Task: estimate the r2SCAN result for LiPtH2 (space group No. 123).
Answer: volume 9 Å³ per atom

Q: What does PBE give for ScSbO4 (space group No. 14)?
A: The volume is 12 Å³ per atom.

Task: estimate the r2SCAN result for Sr2NiRuO6 (space group No. 87).
Answer: volume 12 Å³ per atom

Task: estimate the r²SCAN+U result for Co4O(PO4)2Cl (space group No. 2).
Answer: volume 12 Å³ per atom